First-principles data

## Sc/Ta co-doped tetragonal Hf0.5Zr0.5O2 (P42/nmc) with 12.5% Sc and 12.5% Ta on the cation sites, fully relaxed Hf12Zr12Sc4Ta4O64 supercell, one special quasi-random structure
HSE06 results
remark: not checked against measurements; the tetragonal cell is distorted, and is tetragonal only on average
shortest pseudocubic lattice parameter: 5.054 Å
intermediate pseudo-cubic cell parameter: 5.072 Å
longest pseudocubic lattice parameter: 5.250 Å